Computed values

At the PET-MAD-S 1.6+D3(BJ) (machine-learned potential) level, Va_Zr[0] (next to 6 S) in Pt₃Zr₂S₅Se₅ [P3m1] (45-atom host supercell, chemical potentials taken from the elemental phases) shows a formation energy E_f of 9.18 eV.

At the PBEsol level, WHfSi [Pnma] shows a N(E) within ~0.4 eV of EF of 0.397 states/eV per atom.

At the r2SCAN level, Zn₄CdO₅ [I4̄] (remark: doubtful: two programs disagree under PBEsol) shows a median optical transition energy of 6.121 eV.

According to HISS, the (110) surface of MgSc5Ir4 [P4/mmm] (8.9 Å film) has an E_vac − EF of 4.01 eV.